Relaxed structures from a DFT study of B on Ga's site next to Li on Ga's site in GaN (P63mc)

They can include metastable forms, forms that only their symmetry keeps from distorting, and reference structures, such as a clean host or a free molecule. Many lattices were held, and may come from another functional. Learned potentials proposed many of the starting structures, and made any amorphous part.

A supercell with the defect (1 B, 34 Ga, 1 Li and 36 N atoms, charge -1, net moment 1 μB), relaxed in r2SCAN:
72
Lattice="-7.9599 2.7574 5.1846 7.9599 -2.7574 5.1846 4.7759 8.2721 5.1846" pbc="T T T"
N -0.019 1.829 1.964
Ga 1.618 0.902 2.502
Ga -1.617 0.92 2.613
N 6.358 -1.841 4.543
N 1.577 0.913 4.501
N -3.138 3.651 4.513
N -1.65 0.915 4.566
N 4.781 0.914 4.561
N 0.022 3.675 4.556
N 3.215 3.722 4.555
Ga 4.753 -0.923 5.185
Ga -0.018 1.824 5.173
Ga 3.173 1.849 5.165
Ga 6.385 1.811 5.184
Ga -3.278 1.897 5.185
Ga -1.617 4.572 5.179
Ga 1.606 4.603 5.192
Ga 4.825 4.61 5.193
Ga 3.25 7.359 5.193
N 6.359 7.338 6.859
N 4.74 -0.938 7.147
N -3.188 1.838 7.137
N 3.161 1.831 7.147
N 6.374 1.833 7.132
N -1.585 4.582 7.145
N 1.587 4.604 7.139
N 4.788 4.584 7.131
N 7.961 4.593 7.141
N -0.001 7.377 7.149
N 3.185 7.354 7.138
N 0.017 1.813 7.153
N -4.78 4.598 7.193
Ga 4.804 6.442 7.712
Ga 7.929 6.453 7.7
Ga -1.601 0.919 7.767
Ga 1.608 0.867 7.796
Ga 4.773 0.92 7.806
Ga 7.965 0.917 7.785
Ga -3.215 3.692 7.765
Ga 0.009 3.664 7.777
Ga 3.183 3.682 7.819
Ga 6.373 3.666 7.789
Ga 9.561 3.678 7.777
Ga -4.776 6.411 7.757
Ga -1.591 6.425 7.762
Ga 1.589 6.44 7.786
Ga -0.05 9.213 7.831
N 0.029 3.622 9.736
N 6.385 3.677 9.743
N 9.597 3.694 9.738
N 3.174 3.762 9.714
N -1.578 6.411 9.72
N 7.947 6.442 9.672
N 1.549 6.487 9.741
N 4.793 6.453 9.678
N 1.4 0.493 9.763
N -2.975 9.29 9.813
N -0.251 9.314 9.822
Ga 6.366 7.359 10.337
Ga 0.007 1.784 10.399
Li 3.324 1.925 10.42
Ga 1.612 4.599 10.367
Ga 4.756 4.595 10.353
Ga 7.973 4.612 10.365
Ga 3.187 7.345 10.363
Ga -0.048 7.408 10.376
B -1.614 10.051 10.378
N 1.587 4.604 12.329
N 4.783 4.615 12.334
N 3.211 7.339 12.337
N 6.366 7.343 12.274
Ga 4.819 6.444 13

A supercell with the defect (1 B, 34 Ga, 1 Li and 36 N atoms, charge -1, net moment 1 μB), relaxed in HSE06:
72
Lattice="-7.9599 2.7574 5.1846 7.9599 -2.7574 5.1846 4.7759 8.2721 5.1846" pbc="T T T"
N -0.019 1.829 1.964
Ga 1.62 0.904 2.5
Ga -1.619 0.919 2.614
N 6.354 -1.842 4.543
N 1.577 0.912 4.503
N -3.128 3.65 4.513
N -1.65 0.914 4.566
N 4.782 0.913 4.564
N 0.027 3.675 4.556
N 3.216 3.721 4.559
Ga 4.75 -0.923 5.185
Ga -0.018 1.825 5.17
Ga 3.175 1.848 5.163
Ga 6.384 1.812 5.186
Ga -3.277 1.901 5.185
Ga -1.612 4.571 5.177
Ga 1.608 4.603 5.193
Ga 4.825 4.608 5.194
Ga 3.248 7.36 5.193
N 6.358 7.335 6.857
N 4.74 -0.938 7.149
N -3.189 1.838 7.138
N 6.375 1.833 7.133
N -1.584 4.583 7.146
N 1.586 4.605 7.141
N 4.789 4.584 7.132
N 7.962 4.592 7.141
N -0.001 7.377 7.15
N 3.184 7.354 7.139
N 0.014 1.814 7.151
N 3.161 1.83 7.15
N -4.778 4.598 7.203
Ga 4.801 6.441 7.71
Ga 7.93 6.451 7.697
Ga -1.604 0.919 7.766
Ga 1.604 0.866 7.776
Ga 4.774 0.92 7.809
Ga 7.967 0.918 7.786
Ga -3.214 3.693 7.767
Ga 0.009 3.664 7.776
Ga 3.183 3.683 7.819
Ga 6.373 3.667 7.789
Ga 9.562 3.677 7.776
Ga -4.775 6.41 7.76
Ga -1.591 6.425 7.763
Ga 1.588 6.44 7.786
Ga -0.051 9.213 7.829
N 0.029 3.622 9.737
N 6.387 3.678 9.744
N 9.598 3.693 9.738
N 3.178 3.774 9.711
N -1.579 6.412 9.721
N 7.945 6.442 9.671
N 1.549 6.488 9.742
N 4.792 6.457 9.677
N 1.374 0.477 9.753
N -2.975 9.287 9.815
N -0.254 9.313 9.823
Ga 6.365 7.358 10.333
Ga -0.01 1.789 10.402
Li 3.36 1.949 10.431
Ga 1.614 4.598 10.367
Ga 4.758 4.6 10.351
Ga 7.973 4.611 10.364
Ga 3.186 7.346 10.361
Ga -0.048 7.406 10.376
B -1.622 10.034 10.379
N 1.589 4.603 12.33
N 4.784 4.615 12.336
N 3.211 7.34 12.339
N 6.365 7.341 12.271
Ga 4.819 6.443 12.998

A supercell with the defect (1 B, 34 Ga, 1 Li and 36 N atoms, charge -1, net moment 1 μB), relaxed in PBEsol:
72
Lattice="-7.9599 2.7574 5.1846 7.9599 -2.7574 5.1846 4.7759 8.2721 5.1846" pbc="T T T"
N -0.018 1.828 1.961
Ga 1.618 0.901 2.502
Ga -1.614 0.92 2.61
N 6.358 -1.841 4.543
N 1.576 0.915 4.502
N -3.124 3.641 4.505
N -1.648 0.915 4.565
N 4.78 0.914 4.56
N 0.018 3.675 4.554
N 3.212 3.721 4.556
Ga 4.756 -0.924 5.184
Ga -0.015 1.823 5.179
Ga 3.172 1.848 5.171
Ga 6.389 1.807 5.183
Ga -3.281 1.888 5.183
Ga -1.616 4.58 5.183
Ga 1.606 4.605 5.193
Ga 4.826 4.614 5.192
Ga 3.256 7.359 5.19
N 6.356 7.342 6.857
N 4.74 -0.94 7.145
N -3.188 1.838 7.135
N 6.374 1.834 7.131
N -1.586 4.583 7.144
N 1.585 4.605 7.139
N 4.786 4.584 7.132
N 7.959 4.594 7.14
N -0.002 7.376 7.148
N 3.184 7.353 7.137
N 0.019 1.813 7.155
N 3.158 1.828 7.151
N -4.779 4.6 7.197
Ga 4.805 6.445 7.71
Ga 7.925 6.455 7.699
Ga -1.599 0.919 7.77
Ga 1.606 0.86 7.84
Ga 4.773 0.917 7.797
Ga 7.964 0.912 7.782
Ga -3.214 3.69 7.764
Ga 0.009 3.661 7.779
Ga 3.181 3.682 7.82
Ga 6.372 3.668 7.787
Ga 9.56 3.68 7.776
Ga -4.777 6.412 7.758
Ga -1.592 6.426 7.765
Ga 1.588 6.441 7.786
Ga -0.051 9.213 7.831
N 0.03 3.617 9.737
N 6.384 3.679 9.742
N 9.596 3.695 9.737
N 3.175 3.761 9.714
N -1.579 6.409 9.72
N 7.945 6.443 9.671
N 1.548 6.489 9.741
N 4.792 6.453 9.678
N 1.448 0.523 9.779
N -2.974 9.287 9.815
N -0.253 9.317 9.82
Ga 6.366 7.363 10.342
Ga 0.04 1.76 10.388
Li 3.263 1.885 10.399
Ga 1.611 4.598 10.365
Ga 4.755 4.595 10.356
Ga 7.973 4.615 10.364
Ga 3.187 7.344 10.363
Ga -0.051 7.411 10.374
B -1.614 10.085 10.367
N 1.586 4.604 12.328
N 4.781 4.617 12.335
N 3.21 7.339 12.336
N 6.365 7.344 12.276
Ga 4.82 6.447 13.007

A supercell with the defect (1 B, 34 Ga, 1 Li and 36 N atoms, charge -1, net moment 1 μB), relaxed in RPBE:
72
Lattice="-7.9599 2.7574 5.1846 7.9599 -2.7574 5.1846 4.7759 8.2721 5.1846" pbc="T T T"
N -0.018 1.829 1.963
Ga 1.619 0.899 2.497
Ga -1.614 0.921 2.611
N 6.364 -1.838 4.544
N 1.576 0.915 4.496
N -3.153 3.655 4.512
N -1.653 0.918 4.568
N 4.778 0.916 4.556
N 0.013 3.676 4.557
N 3.212 3.723 4.551
Ga 4.758 -0.923 5.184
Ga -0.016 1.823 5.179
Ga 6.388 1.807 5.182
Ga -3.287 1.893 5.182
Ga 3.171 1.85 5.168
Ga -1.627 4.579 5.181
Ga 1.604 4.605 5.192
Ga 4.826 4.617 5.19
Ga 3.261 7.361 5.19
N 6.359 7.341 6.851
N 4.74 -0.938 7.146
N -3.186 1.837 7.136
N 3.158 1.831 7.146
N 6.372 1.833 7.131
N -1.587 4.582 7.144
N 1.587 4.604 7.14
N 4.784 4.583 7.132
N 7.96 4.593 7.141
N 0 7.378 7.15
N 3.185 7.354 7.139
N 0.025 1.811 7.157
N -4.782 4.598 7.169
Ga 4.808 6.445 7.71
Ga 7.925 6.456 7.699
Ga -1.596 0.92 7.77
Ga 1.614 0.864 7.842
Ga 4.769 0.919 7.8
Ga 7.963 0.913 7.784
Ga -3.219 3.692 7.759
Ga 0.008 3.661 7.778
Ga 3.181 3.679 7.824
Ga 6.372 3.667 7.788
Ga 9.562 3.68 7.777
Ga -4.778 6.408 7.751
Ga -1.592 6.426 7.763
Ga 1.59 6.441 7.787
Ga -0.05 9.214 7.836
N 0.031 3.616 9.737
N 3.171 3.729 9.725
N 6.384 3.679 9.744
N 9.599 3.696 9.739
N -1.578 6.409 9.72
N 4.791 6.449 9.678
N 7.947 6.443 9.67
N 1.549 6.487 9.743
N 1.473 0.529 9.791
N -2.964 9.295 9.819
N -0.256 9.319 9.825
Ga 6.366 7.362 10.342
Ga 0.047 1.764 10.39
Li 3.239 1.872 10.39
Ga 1.613 4.595 10.365
Ga 4.749 4.588 10.355
Ga 7.975 4.615 10.366
Ga 3.188 7.344 10.364
Ga -0.049 7.412 10.374
B -1.607 10.084 10.373
N 1.584 4.604 12.329
N 4.781 4.618 12.335
N 3.212 7.339 12.338
N 6.367 7.347 12.276
Ga 4.822 6.448 13.01
